Calculated properties

monoclinic O2Zr, Cl-vacancy pair (ClO–VO), charge 0, spin 1/2, on the O site with 3 Zr at a mean 2.09 Å and the O site with 3 Zr at a mean 2.09 Å, about C1 symmetry, nucleus: Zr with 5 O at 2.11 to 2.34 Å and 1 Cl at 2.42 Å, with the most spin by r2SCAN on HSE06 geometries (remark: not checked against measurements) -> C_Q(⁹¹Zr) -39.6 MHz
HfZrO4 [Pc], La on Hf's site next to Ti on Hf's site, polar orthorhombic phase, Hf and Zr in alternate (001) planes, charge 0, spin 1/2, about C1 symmetry, nucleus: Zr with 7 O at 2.03 to 2.24 Å, 3.21 Å from the atom with the most spin by PBEsol on HSE06 geometries (remark: not checked against measurements; a lower, rearranged state exists) -> C_Q(⁹¹Zr) -30.5 MHz